gaseous SiFBr2I (name: dibromofluoroiodosilane) was studied in binary-encounter-Bethe (BEB) theory on G0W0 levels//ωB97X-D3(BJ) (remark: this method missed its lab check), where its peak total electron-impact ionization cross section equals 16.7 Å².
Br interstitial migration in alpha-quartz GeO₂ (path: the lowest for long-range travel along one line, charge +1) was studied in HSE (remark: not checked against measurements), where its migration barrier equals 0.91 eV, its migration volume (positive if pressure raises the barrier) equals 8.7 Å³, its slope of the migration barrier with tensile biaxial strain in the (001) plane equals -37 meV/%, its slope of the migration barrier with tensile strain under uniaxial stress along [100] (minimum over orientations) equals -55 meV/% and its slope of the migration barrier with tensile strain under uniaxial stress along [100] (maximum over orientations) equals 14 meV/%.
C at an interstitial site (Cᵢ) in sapphire (Al₂O₃) (most stable geometry for each charge state) was studied in r²SCAN (remark: a doubtful state; the supercell may bias an open shell's anisotropy; not checked against measurements), where its lowest principal value of the elastic dipole (positive if it expands the crystal) (charge -1, Fermi level at the valence band top) equals 6.7 eV, its middle principal value of the elastic dipole (positive if it expands the crystal) (charge -1, Fermi level at the valence band top) equals 21.8 eV and its highest principal value of the elastic dipole (positive if it expands the crystal) (charge -1, Fermi level at the valence band top) equals 34.0 eV.
Within PBE0-D3(BJ)//ωB97X-D3(BJ), the gas-phase ion-pair formation e⁻ + Ni(CO)2(NCMe) → Ni(CO)(NCMe)⁻ (rearranged) + CO⁺ + e⁻ (NCMe: acetonitrile) (remark: not checked against measurements; the double hybrid and the other functionals disagree) is found to have a thermochemical threshold energy at 0 K of 14.74 eV.
a single Bi adatom on clean Si(100)-p(2×2) with buckled dimers (before reaction with the surface) was studied in r2SCAN+rVV10 (remark: this method missed its lab check), where its binding energy against the free atom (positive if bound) equals 2.73 eV.
An In atom (neighbours O at 2.11, 2.12 and 2.18 Å; nearest metal Zn at 2.85 Å; 1.72 Å from the defect) with the most spin in its sphere at an O vacancy with one H 2.7 Å away (charge 0; as H on metal; the missing O was bonded to 1 In and 2 Zn; the metals nearest to the vacant site are In at 1.7 Å, Zn at 2.2 Å, Zn at 2.5 Å, Zn at 2.6 Å and Zn at 3.1 Å) in amorphous In-Zn oxide (In:Zn = 1:5) was studied in LAK on r2SCAN geometries (remark: not checked against measurements; a learned potential made the glass; the isotropic part lacks core polarization; this form is never the stable one in HSE06), where its isotropic ¹¹⁵In hyperfine coupling equals 4558 MHz, its principal ¹¹⁵In hyperfine value (smallest in size) equals 4448 MHz, its principal ¹¹⁵In hyperfine value (middle in size) equals 4453 MHz and its principal ¹¹⁵In hyperfine value (largest in size) equals 4772 MHz.
The etch step (*N)3SiF + FNO(g) → (*N)2SiF2 + *N(NO) (FNO breaking the Si-N back bond) on a-Si₃N₄ slab carrying 4.3 F and 4.3 NH per nm² of surface (central Si with r(Si–F) = 1.58 Å and r(Si–N) = 1.73, 1.77, 1.80 Å before reaction, scissile bond 1.77 Å, A_cell = 1.16 nm²) was studied in HSE06-D3(BJ)//r2SCAN+rVV10 (remark: not checked against measurements; one patch of a glass that a learned potential made; one site of one small amorphous model; the surface is metastable, as it has a lower form), where its adsorption energy before reaction (negative if bound) equals -0.35 eV and its reaction energy (from the separated reactants to the product, at the best site found) equals -1.50 eV.
the gas-phase dissociative electron attachment e⁻ + Hf(vinyl)(NMe2)3 → Hf(vinyl)(NMe2)2 + NMe2⁻ was studied in r2SCAN-D4//ωB97X-D3(BJ) (remark: not checked against measurements), where its thermochemical threshold energy at 0 K equals 3.49 eV.
Si on C's site next to interstitial N in 4H-SiC (P63mc) (4H polytype, charge +1, C1 symmetry, local vibrational mode: the 3rd highest of 5, in a phonon gap) was studied in HSE06 at r2SCAN's lattice (remark: its lab check passed, but had no case like this), where its harmonic wavenumber equals 700 cm-1.
A surface O atom (bonded to H and Ga, and to Ga of the adsorbate; 0.3 Å below the adsorbate-free surface's top heavy atom) beside the adsorbed product of the step O-GaMe2* + H2O → O-GaMe(OH)* + CH4 (earlier: GaMe3 binds at O-H and loses Me as CH4) on hydroxylated β-Ga₂O₃(010) (5.8 terminal OH/nm², 5.8 bridging OH/nm²) (coverage = 0.73/nm2) was studied in r2SCAN ΔSCF on r2SCAN+rVV10 geometries (remark: its lab check passed, but had no case like this; the product may have lower forms), where its core-level O 1s binding energy (from the vacuum level of the adsorbate-free surface, calibrated to one measured line) equals 537.89 eV, its core-level O 1s binding-energy shift (relative to the substrate's own line) equals 2.15 eV, its initial-state part of the O 1s shift (relative to the substrate's own line) equals 1.18 eV and its final-state (screening) part of the O 1s shift (relative to the substrate's own line) equals 0.97 eV.
Within r2SCAN on HSE06 geometries, Ir on Zn's site in wurtzite ZnO (P63mc) (charge +2, spin 1/2, about Cs symmetry) (remark: sensitive to the k-mesh) is found to have a net spin on all the Ir atoms of 0.60 electrons, a net spin on all the O atoms of 0.36 electrons and a net spin on all the Zn atoms of 0.05 electrons.
Within r2SCAN+rVV10//rev-vdW-DF2, the elementary step AlClI₃* + * → AlClI₂* + I* on NiAl(100) with Al termination (remark: this method puts whole depositions too far uphill; an adsorbate has partly split) is found to have a reaction energy (each species adsorbed separately) of -0.22 eV.
Al on Si's site next to a vacancy of O in α-quartz SiO2 (P3221) (net spin 0 μB at charge +1 and 1 μB at charge 0, in a metastable form at charge +1) was studied in HISS (remark: it has rearranged away from the named sites; one charge is never the lowest (negative U); such values missed their lab check), where its vertical emission energy if radiative (electron capture at charge +1) equals 1.40 eV, its vertical photoionization energy (electron release from charge 0) equals 7.73 eV, its vertical emission energy if radiative (hole capture at charge 0) equals 1.25 eV and its vertical photoionization energy (hole release from charge +1) equals 7.58 eV.
Within transition-state theory on RPBE, a lone Ru adatom at a step of Ni(100) whose edge runs along a close-packed row (remark: the same calculation in r2SCAN+rVV10 missed its lab check on barriers; the adatom is metastable, as it's lower once it enters or rearranges the surface) is found to have a rate per path of descending the step by a hop (25 °C) of 1.4e-09 s⁻¹, a rate per path of descending the step by a hop (100 °C) of 2.7e-05 s⁻¹, a rate per path of descending the step by a hop (250 °C) of 2.1 s⁻¹ and a rate per path of descending the step by a hop (400 °C) of 1100 s⁻¹.
Within GGA-PBEsol, random substitution of tantalum by rhenium in cubic Ta (Im-3m, cubic) (concentration of 3.0 per 100 host sites) is found to have a density of states at the Fermi level of 1.2 states/(eV atom).
Within r²SCAN, interstitial C in TaN (P-62m) (another low site, C takes a site of N and pushes that atom out, C next to 5 Ta, host N displaced off the lattice sites, 0.02 Å from the nearest ideal N site, displaced host atom 3.7 Å away) is found to have a vibrational energy ħω of C in the fixed host (lowest of three modes) of 85 meV, a vibrational energy ħω of C in the fixed host (middle of three modes) of 87 meV and a vibrational energy ħω of C in the fixed host (highest of three modes) of 93 meV.
Within DD-PBE0 on HSE06 geometries, the Ti-H pair (Ti_Mg–Hᵢ) in rock salt MgO (charge 0, spin 1/2, about Cs symmetry, nucleus: Ti with 1 H at 1.62 Å and 6 O at 2.15 to 2.18 Å, part of the defect and with the most spin) (remark: not checked against measurements) is found to have a quadrupole coupling eQVzz/h of ⁴⁷Ti of 47.7 MHz.
a Si dangling bond (backed by two O and one Si) with added OH near the interface of SiO2 on Si(111) (within non-crystalline SiO₂, 1.4 Å from interface no. 1) was studied in HSE (remark: one site in one model; the site was built around H, so may be tight; a lower structure may be missing; not checked against measurements), where its passivation reaction energy (negative if exothermic) exchanging atoms with O2 molecules and H2 molecules (Fermi level at mid-gap of Si) equals -5.21 eV and its passivation reaction energy (negative if exothermic) from H2O, releasing 1/2 H2 (Fermi level at mid-gap of Si) equals -2.60 eV.
a polar o-phase (Pca21) Hf₀.₅Zr₀.₅O₂ (111) layer between two grounded Rh (111) contacts (6 cation planes thick, ordered alloy, fcc Rh strained to fit the film, abrupt single-domain model, polarization counted from cubic fluorite, with 1 O removed for each outermost cation at its top interface, polarized toward the top interface) was studied in PBEsol on r2SCAN+rVV10 geometries (remark: not checked against measurements; includes any change in the interface's reconstruction), where its energy change from the stoichiometric interface (relative to O2 at 0 K, uncorrected) equals 3.64 eV per O removed.
Within HSE06 on r2SCAN geometries, cleavage along a (110) plane decorated with H interstitials in cubic GaAs (F-43m, cubic) (cleavage between two atomic planes spaced 2.00 Å, exposing Ga and As on each face, electrically neutral cell, H areal density in the plane 4.4 atoms/nm² or 1 per primitive mesh) (remark: not checked against measurements; the guests' form in the crystal is probably only metastable) is found to have a change in the relaxed work of separation per H atom (its segregation energy from the crystal to the new surface, negative if it embrittles) of -1.28 eV, a relative change in the relaxed work of separation (from the pure crystal's) of -67.5 % and a relaxed work of separation (both faces together) of 0.436 J/m².
Within r²SCAN, N on O's site next to a vacancy of La in rhombohedral LaAlO3 (R-3c) (charge +1, C1 symmetry, local vibrational mode: the 2nd highest of 2 found about its light atoms, an asymmetric O-N-O stretch) (remark: its lab check passed, but had no case like this) is found to have an isotope shift of the harmonic wavenumber (¹⁵N in place of ¹⁴N at the defect's N) of -13.6 cm-1.
Within PBEsol on r2SCAN+rVV10 geometries, a shorted capacitor of polar (Pca21) Hf0.5Zr0.5O2 (001) on Ti-ended TiN(111) and under Au(111) (8 cation planes thick, ordered alloy, rock-salt TiN and fcc Au strained to fit the film, abrupt single-domain model, polarization counted from cubic fluorite, at the bottom electrode) (remark: the same calculation in r2SCAN+rVV10 missed its lab check; an electrode reconstructed; includes any change in the interface's bonding) is found to have a change in the electron barrier on polarization switching (pointing away from the electrode minus toward it) of 0.82 eV.
An O atom (bonded to O and 3 Hf of the surface) of adsorbed atomic O on fluorinated monoclinic HfO₂(-111) with a surface F density of 18.3 × 10¹⁴ cm⁻² (coverage = 0.76/nm2) was studied in PBEsol ΔSCF on r2SCAN+rVV10 geometries (remark: its lab check passed, but had no case like this; the surface is metastable, as it has a lower form; a bond of the surface opens; less sure, as electrons probably drifted into a level that the hole pulls down), where its core-level O 1s binding energy (from the vacuum level of the adsorbate-free surface, calibrated to one measured line) equals 540.26 eV and its core-level O 1s binding-energy shift (relative to the substrate's own line) equals 2.43 eV.
An O atom (bonded to 2 Ga and 1 Zn; 3.50 Å from the defect) at an O vacancy (charge 0; the missing O was bonded to 1 In, 1 Ga and 1 Zn; nearest metals Ga at 1.7 Å, Zn at 1.7 Å, In at 2.9 Å, Ga at 3.1 Å and Ga at 3.2 Å) in amorphous In-Ga-Zn oxide (In:Ga:Zn = 1:2:1) was studied in LAK on r2SCAN geometries (remark: such values missed their lab check; a learned potential made the glass; includes a lasting rearrangement of the glass), where its quadrupole coupling C_Q of ¹⁷O equals 4.33 MHz.
The N-vacancy pair (N_O–V_Y) in bixbyite Y₂O₃ (charge +1, spin 1/2, on the Y site with 6 O at a mean 2.28 Å, about C1 symmetry, nucleus: O with 4 Y at 2.23 to 2.33 Å, 3.14 Å from the atom with the most spin) was studied in r2SCAN on HSE06 geometries (remark: in a test radical the isotropic part was over 25% off the all-electron value), where its isotropic ¹⁷O hyperfine coupling a equals -2.45 MHz and its axial ¹⁷O hyperfine coupling b (A∥ = a + 2b) equals -1.32 MHz.
a shorted FeCAP made of (001)-oriented Pca21 ZrO₂ and (111)-oriented, titanium-terminated TiN electrodes (8 cation planes thick, rock-salt TiN strained to fit the film, abrupt single-domain model, polarization counted from cubic fluorite, with 1 O added for each outermost cation at its top interface, polarized toward the top interface) was studied in LDA on r2SCAN+rVV10 geometries (remark: not checked against measurements; includes any change in the interface's reconstruction), where its energy change from the stoichiometric interface (relative to O2 at 0 K, uncorrected) equals -5.60 eV per O added.
a near-interface Ga vacancy, SiO₂ on (1-100) GaN (6.2 Å inside the GaN layer from interface no. 2, 4-fold N coordination) was studied in HSE (remark: one site in one model; a broken-symmetry spin state; this method missed its lab check), where its effective correlation energy U (charge 0) equals 0.69 eV.
Ge dangling bond with two Ge and one O back bonds near the Ge(001)/GeO₂ interface (0.9 Å into the Ge from interface 1, total charge 0, reaction: among the atoms of Ge-Cl + H2O, a step that breaks Ge-Cl and O-H and forms Ge-O, Ge-Cl, Ge-O and O-H) was studied in r2SCAN+rVV10 (remark: one path at one site in one model; a more direct path may be much lower; may include a change elsewhere in the stack; more than one step, with one saddle converged; not checked against measurements), where its forward barrier equals 0.67 eV and its reverse barrier equals 0.85 eV.
Within r2SCAN on r2SCAN+rVV10 geometries, a surface Cu atom (bonded to 9 Cu, and to C of the adsorbate; level with the adsorbate-free surface's top heavy atom; one of 5 alike) beside the adsorbed product of the step CCTBA → CO* + C11H10Co2O5* (CCTBA dissociates at its Co-C bond) on bare Cu(111) (coverage 1.14 per nm²) (remark: the product may have lower forms) is found to have a Bader charge of Cu (ground state) of 0.11 e, a Bader charge of Cu (with the core hole, counting its charge) of 0.57 e and a range of the initial-state Cu 2p3/2 shifts over the like atoms (highest less lowest) of 0.37 eV.
An O atom (bonded to 1 Ga and 3 Zn; to 1 Ga and 2 Zn without the defect; 2.70 Å from the defect) at interstitial H (charge -1; as H on metal; nearest metals Zn at 1.6 Å, Zn at 1.8 Å, Ga at 2.9 Å, Zn at 3.2 Å and Zn at 3.3 Å) in amorphous Ga-Zn-O with Ga:Zn = 1:1 was studied in r²SCAN (remark: not checked against measurements; a learned potential made the glass; usually not the lowest form at this charge; without the cell's charged background, about 0.2 eV higher per unit of positive charge; with the core hole its sign may differ), where its initial-state O 1s binding-energy shift (relative to its element's mean in the defect-free film) equals 0.12 eV and its initial-state O 1s binding-energy shift (relative to the same atom without the defect) equals 0.40 eV.
Within harmonic transition-state theory on rev-vdW-DF2, Rh(acac)(CO)₂* → Rh(acac)(CO)* + CO* on Rh(111) with 11.4 Al per nm² preadsorbed (1.57 nm² cell, acac: acetylacetonate) (remark: this method missed its lab check on clean surfaces' barriers; the surface itself rearranges; a bond is so stretched that an adsorbate may be little more than its pieces; it may split as it lands; the layer has a lower arrangement that the search missed; the search may have missed a lower arrangement of the layer; may be too fast, as any rise to the separated fragments isn't counted) is found to have a log10 of the forward rate constant in s⁻¹ (200 °C) of 5.0, a log10 of the forward rate constant in s⁻¹ (300 °C) of 6.3 and a log10 of the forward rate constant in s⁻¹ (400 °C) of 7.2.
Within RPBE//rev-vdW-DF2, Co(CO)₃(NO) on Al/Co-terminated CoAl(110) with 4.4 preadsorbed CO per nm² (in-plane cell area 0.91 nm²) (remark: the same calculation in rev-vdW-DF2 missed its lab check on clean surfaces; an adsorbed state may be short-lived) is found to have a change in adsorption energy from the clean surface (positive if weaker) of 0.56 eV.